Computed values

Formula  Symmetry  Functional  Result
Se2S  C2  r2SCAN+rVV10  elastic constant C44 16.5 GPa; elastic constant C55 20.6 GPa; elastic constant C66 5.1 GPa; elastic constant C15 -9.9 GPa; elastic constant C25 7.4 GPa; elastic constant C35 0.4 GPa
TaMoO5  C2/c  r2SCAN+U  elastic constant C44 45.4 GPa; elastic constant C55 161 GPa; elastic constant C66 58.5 GPa; elastic constant C15 183 GPa; elastic constant C25 -64.3 GPa; elastic constant C35 7.4 GPa
orthorhombic CaAg3Ga2  Cmmm  DFT (r2SCAN)  elastic constant C44 28.5 GPa; elastic constant C55 28.4 GPa; elastic constant C66 31.8 GPa
orthorhombic Y4RhCu3  Pmm2  DFT (r2SCAN)  elastic constant C11 95.7 GPa; elastic constant C12 64.2 GPa; elastic constant C13 60.6 GPa; elastic constant C22 109 GPa; elastic constant C23 70.7 GPa; elastic constant C33 104 GPa
triclinic C24H32CdN4O14S2  P-1  r2SCAN+rVV10  elastic constant C44 13.3 GPa; elastic constant C55 7.5 GPa; elastic constant C66 15.9 GPa; elastic constant C14 -5.4 GPa; elastic constant C15 6.2 GPa; elastic constant C16 -6.2 GPa
orthorhombic TaAsTe  Immm  DFT (r2SCAN)  elastic constant C11 148 GPa; elastic constant C12 52.4 GPa; elastic constant C13 90.8 GPa; elastic constant C22 167 GPa; elastic constant C23 72.3 GPa; elastic constant C33 211 GPa
tetragonal TaNi3Pt4  I4/mmm  DFT (r2SCAN)  elastic constant C11 344 GPa; elastic constant C12 193 GPa; elastic constant C13 188 GPa; elastic constant C33 324 GPa; elastic constant C44 121 GPa; elastic constant C66 145 GPa
monoclinic Cu2ZnSnTe3Se  Cm  r2SCAN+rVV10  elastic constant C11 94.4 GPa; elastic constant C12 28.2 GPa; elastic constant C13 47.4 GPa; elastic constant C22 97.2 GPa; elastic constant C23 47.0 GPa; elastic constant C33 78.2 GPa